compound, symmetry, system, theory, remark, isotropic hyperfine coupling constant a_iso for ¹¹⁵In [MHz], anisotropic ¹¹⁵In hyperfine interaction constant b (A∥ = a + 2b) [MHz]
bixbyite In2O3, -, "Zn_In-Ti_In complex, charge +1, spin 1/2, on the In site with 6 O at a mean 2.19 Å and the In site with 6 O at a mean 2.19 Å, about C1 symmetry, nucleus: In with 6 O at 2.12 to 2.29 Å, 4.79 Å from the atom with the most spin", PBEsol on HSE06 geometries, "a lower, rearranged state exists; the isotropic part lacks core polarization", -60.6, 2.80
zincblende InP, "F-43m, no. 216", "P_In-P_In complex, charge -1, spin 1/2, about C1 symmetry, nucleus: In with 4 P at 2.55 to 2.58 Å, 3.83 Å from the atom with the most spin", PBEsol on HSE06 geometries, this charge is never the stable one; the isotropic part lacks core polarization, 176, 4.53